According to r²SCAN, a (001) thin film of TiNiCu2 (t_film ≈ 10 Å, surface ∥ parent {001}_tet, Ag replacing the outermost Cu) has a mean density of states in a window of roughly ±0.2 eV centred on EF of 0.520 states/eV per atom.

At the r2SCAN+D3(BJ) level, CaMgPt2Al(100) surface in I-4m2 (8.2 Å thick film) (remark: doubtful) shows a mean density of states in a window of roughly ±0.2 eV centred on EF of 0.336 states/eV per atom.

According to r²SCAN, the (100) surface of Ta2RuPt in I4/mmm (6.1 Å film) has a mean density of states in a window of roughly ±0.2 eV centred on EF of 0.991 states/eV per atom.

According to HSE06, Pd13Sn2(001) surface in P-1 (15.4 Å thick film) has a mean density of states in a window of roughly ±0.2 eV centred on EF of 0.518 states/eV per atom.